[HSE06] GaN, iron atom occupying a gallium lattice site complexed with a scandium atom occupying a gallium lattice site (FeGa–ScGa), charge 0, spin 5/2, about C1 symmetry, nucleus: Ga with 4 N at 1.93 to 1.96 Å, 3.24 Å from the atom with the most spin: ⁶⁹Ga quadrupole coupling constant = 4.51 MHz, η_EFG = 0.40, atomic spin population (Voronoi partitioning) = 0.010 electrons, net s-electron spin within the atom's projector augmented-wave sphere = 0.002 electrons, p contribution to the site's PAW-sphere spin magnetisation = 0.005 electrons, Nd↑ − Nd↓ in the atom's PAW sphere = 0.004 electrons